First-principles data

optB88-vdW run on trigonal V₄Ga₂CN in P3̄m1, No. 164 (remark: doubtful: it includes the strain energy of another functional's geometry) finished: formation energy = -0.7 eV/atom
HSE06 run on rhombohedral In₅P₄Sb in R3m, No. 160 finished: formation energy = -0.3 eV/atom
HSE06+D3(BJ) run on orthorhombic NbMoS₄ in Amm2, No. 38 finished: formation energy = -1.2 eV/atom
MACE-MPA-0 (machine-learned potential) run on MgTiIrGa in F-43m finished: formation energy = -0.5 eV/atom
TPSS run on NaTl2NbSe4 in I-42m finished: formation energy = -0.7 eV/atom
LAK run on monoclinic Mg₄GeS₂O₃ in Cm, No. 8 (remark: doubtful: it includes the strain energy of another functional's geometry) finished: formation energy = -1.9 eV/atom
RPA@r2SCAN run on tetragonal CoPdP in P4/nmm, No. 129 finished: formation energy = -0.5 eV/atom
BEEF-vdW run on Ta3NbS8 in R-3m finished: formation energy = -1.1 eV/atom
LDA run on trigonal YTlPbI₆ in P312, No. 149 finished: formation energy = -1.3 eV/atom
rVV10 run on orthorhombic Ta₃TeS in Cmcm, No. 63 finished: formation energy = -0.4 eV/atom
r2SCAN+SOC run on tetragonal Ta₃W₂ in I4/mmm, No. 139 (remark: doubtful: it includes the strain energy of another functional's geometry) finished: formation energy = -0.1 eV/atom
r2SCAN+D4 run on trigonal Hg₂Cd₄S₃Se₃ in P3m1, No. 156 (remark: doubtful: it includes the strain energy of another functional's geometry) finished: formation energy = -0.6 eV/atom
PET-OMat-S (machine-learned potential) run on monoclinic In₃Al₃P₅As in Cm, No. 8 finished: formation energy = -0.4 eV/atom
HSE06 run on K2LiAs in R3m finished: formation energy = -0.5 eV/atom
MS-PBEl run on orthorhombic CaMgRh₂C₂ in Fmmm, No. 69 finished: formation energy = 0.2 eV/atom
HSE06 run on Hg2Zn3Se2Te3 in R3m finished: formation energy = -0.5 eV/atom
PBEsol run on monoclinic Sb₂Te₂O₇ in C2/m, No. 12 finished: formation energy = -1.1 eV/atom
HSE06 run on Ca2CdTeO6 in Fm-3m finished: formation energy = -1.8 eV/atom
HSE06 run on orthorhombic RuIr₃ in Pmmm, No. 47 (remark: doubtful: it includes the strain energy of another functional's geometry) finished: formation energy = 0.0 eV/atom
r2SCAN+SOC run on orthorhombic TaVN₂ in Pmm2, No. 25 finished: formation energy = -1.3 eV/atom
mBEEF run on orthorhombic Mo₃Cu in Cmmm, No. 65 (remark: doubtful: it includes the strain energy of another functional's geometry) finished: formation energy = 0.2 eV/atom
r²SCAN run on NaPbIrH6 in P3m1 finished: formation energy = -0.2 eV/atom
LDA run on Mg2LaZn3 in P6/mmm finished: formation energy = -0.2 eV/atom
PET-OMat-S (machine-learned potential) run on trigonal Li₂BaSe₂ in P3̄m1, No. 164 finished: formation energy = -1.5 eV/atom